Ca2AsCl (P4/mmm) was studied in PET-MAD-S 1.6 (machine-learned potential), where its V/N equals 25.8 Å^3/atom. monoclinic MgAs2O6 (C2/m) was studied in PBEsol, where its V/N equals 12.5 Å^3/atom. Within r2SCAN, rhombohedral AgGeP (R3m) is found to have a V/N of 19.5 Å^3/atom. orthorhombic IrAlO4 (Cmmm) was studied in MS0, where its V/N equals 9.9 Å^3/atom. Within r²SCAN+SOC, cubic MgCaAuAg (F-43m) is found to have a V/N of 20.9 Å^3/atom. rhombohedral Li4RaSb2 (R-3m) ((0001) biaxial strain, ε = +1%) was studied in PET-MAD-S 1.6 (machine-learned potential), where its V/N equals 26.3 Å^3/atom. Within MACE-MPA-0 (machine-learned potential), orthorhombic ordered Cs0.5Rb0.5LiZnO2 (C222) (uniaxial strain ε = +1% along [001]) is found to have a V/N of 15.5 Å^3/atom. Within MACE-MPA-0 (machine-learned potential), tetragonal HfZrAg (P4/nmm) is found to have a V/N of 20.9 Å^3/atom. orthorhombic CuInSb (Fmmm) was studied in vdW-DF-C09, where its V/N equals 20.8 Å^3/atom. monoclinic TaAu5 (C2/m) was studied in CHGNet 0.3.0 (machine-learned potential) (remark: doubtful: it relaxed to a cell whose proportions differ from the given one's by over 8%), where its V/N equals 18.1 Å^3/atom. Within HSE06, tetragonal LaCuSi3 (I4mm) is found to have a V/N of 17.8 Å^3/atom. monoclinic NaTl2TaO4 (Cm) was studied in HSE06, where its V/N equals 19.6 Å^3/atom.